{"compound": "oxidative addition RhH(PF3)3(g) + HCl(g) → RhH2Cl(PF3)3(g)", "method": "transition-state theory with Eckart tunneling on ωB97M-V//ωB97X-D3(BJ)", "remark": "this method missed its lab check on rates; may be far slower at low pressure", "log₁₀ reaction probability per collision (100 °C, high-pressure limit)": -7.2, "log₁₀ reaction probability per collision (200 °C, high-pressure limit)": -6.6, "log₁₀ reaction probability per collision (300 °C, high-pressure limit)": -6.2, "log₁₀ reaction probability per collision (400 °C, high-pressure limit)": -5.9}
{"compound": "low-k organosilicate glass (SiCOH) with a 1:1 CH3:Si ratio (Si22C22O33H66 supercell)", "system": "reaction Si-O + H2S → Si-SH + H-O of one molecule with one Si-O bond, product state for one representative 1.62 Å bond, attacked Si coordinated to 3 O and 1 C, leaving O coordinated to 2 Si at 148° to that bond", "method": "r²SCAN+rVV10", "remark": "the glass is a bond-switching model", "Si–O distance (attacked atom to leaving atom) [Å]": 3.10, "distance between the attacked Si and the S of the molecule [Å]": 2.14, "separation between the incoming molecule's S and the transferred H [Å]": 3.82, "distance d(O–H) between the leaving and transferred atoms [Å]": 0.97}
{"compound": "HZO", "space_group": "Pc, No. 7", "system": "complex of substitutional aluminum on the zirconium site and substitutional nitrogen on the oxygen site, orthorhombic (polar), (001) planes occupied alternately by Hf and Zr, defect charge +3, O site with CN = 3, C1 local symmetry", "method": "RPBE at r²SCAN's lattice", "mean separation of the defect's nitrogen atom from 2 neighbouring oxygen atoms [Å]": 1.361, "mean separation of the defect's aluminum atom from 3 neighbouring oxygen atoms [Å]": 1.833}
{"compound": "amorphous HfO2 on amorphous InGaZnO4", "system": "In atom (bonded to 4 O at 2.01 to 2.18 Å; 2.4 Å from the defect's centre; 1.5 Å into the amorphous InGaZnO4 from the interface) at an O vacancy (charge 0; 2.4 Å into the amorphous InGaZnO4 from the interface) in a stack", "method": "HSE06 hybrid DFT", "remark": "one small model of the interface; includes a wider rearrangement of the stack; atoms move off their sites", "ground-state intrinsic atomic orbital charge q_IAO of In [e]": 1.14}
{"compound": "amorphous GaZnO_x (Ga/Zn = 2/1)", "system": "O atom (bonded to 2 Ga and 1 Zn; 2.71 Å from the defect) at an O vacancy (charge 0; the missing O was bonded to 3 Ga; nearest metals Ga at 1.3 Å, Ga at 1.8 Å, Ga at 2.9 Å, Zn at 3.4 Å and Ga at 3.5 Å)", "method": "HSE06 on r²SCAN geometries", "remark": "such values missed their lab check; a learned potential made the glass; includes a lasting rearrangement of the glass; the sign means little, as η is near 1", "¹⁷O QCC (C_Q) [MHz]": 4.20}
{"compound": "monoclinic HfO2(001) after fluorination, with 7.6 F atoms/nm² in bridge sites", "system": "surface Hf atom (bonded to 4 O and 2 F, and to Cl of the adsorbate; 1.1 Å below the adsorbate-free surface's top heavy atom) beside intact adsorbed TiCl4, adsorbate coverage of 0.95 per nm²", "method": "r²SCAN ΔSCF on r²SCAN+rVV10 geometries", "remark": "its lab check passed, but had no case like this; one of several forms of this termination; the surface is metastable, as it has a lower form; less sure for a transition metal in a compound", "Hf 4f7/2 CLS relative to the substrate component [eV]": 0.50, "Hf 4f7/2 BE shift from the substrate line (initial-state part only) [eV]": 0.36, "final-state contribution to the Hf 4f7/2 core-level shift relative to the substrate peak [eV]": 0.14}
{"compound": "ZB gallium arsenide", "system": "complex of substitutional boron on the gallium site and antisite gallium on the arsenic sublattice, charge -1, spin 1/2, about Cs symmetry, nucleus: Ga with 1 Ga at 2.43 Å and 3 As at 2.48 to 2.50 Å, 2.43 Å from the atom with the most spin", "method": "HSE06 hybrid DFT", "Voronoi spin population of the atom [electrons]": 0.004, "Ns↑ − Ns↓ in the atom's PAW sphere [electrons]": -0.004, "p contribution to the site's PAW-sphere spin magnetisation [electrons]": -0.004, "d-projected spin magnetization within the atom's PAW sphere [electrons]": 0.005}
{"compound": "2H-tungsten diselenide", "system": "substitutional rhenium on the tungsten site, total magnetization (μB): 0 for q = +1, 1 for q = 0", "method": "HSE06 hybrid DFT", "remark": "the carrier changes its orbital on the way; from an extrapolated curve; such barriers missed their lab check, and real ones can be far lower", "classical activation energy for electron capture at charge +1, from the CC diagram [eV]": 0.04}
{"compound": "O loss from CH3C(O)2CHC(CH3)O* to give acac* + O* on Rh(100)", "system": "acac: acetylacetonate", "method": "RPBE//rev-vdW-DF2", "remark": "not checked against measurements", "ΔEr (each adsorbed species calculated separately) [eV]": -0.61}
{"compound": "individual Ir adatom at the Au(111) B-step with triangular microfacets", "method": "r²SCAN+rVV10", "remark": "this method missed its lab check on metal adatoms; the adatom is metastable, as it's lower once it enters or rearranges the surface; functionals disagree on its spin", "ΔE_ads at the bottom of the step, from the free atom (negative for exothermic adsorption) [eV]": -4.694}
{"compound": "INT3 of H2F3⁻ attack on the Si-N bond of the Si₃N₄ cluster model Si(NH2)F2-NHSiH3 in aqueous solution", "system": "3 further explicit waters, etchant at 1 mol/L, associative path; at this point: adduct", "method": "B3LYP-D4/C-PCM", "d(Si–N) for the bond to the leaving group [Å]": 1.766, "silicon–oxygen distance in the new bond [Å]": 1.925, "angle between the newly formed bond and the leaving-group bond [°]": 91}
{"compound": "Ta on free-standing pristine 1L 1H-MoS2 under +6% biaxial strain (tensile)", "method": "HSE06+rVV10 on r²SCAN+rVV10 geometries", "remark": "not checked against measurements; the top is a crossing of two electronic states; a trap on the path costs more to leave", "through-sheet diffusion barrier from where the atom lands [eV]": 0.84}